Computed values

SrZnBiH (11-20) surface in P3m1, 9.0 Å thick layer by HSE12 → electron affinity (EA) 2.54 eV
ThZrTiO6 (010) surface in Cm, 5.8 Å thick layer by r2SCAN+rVV10 → electron affinity (EA) 2.56 eV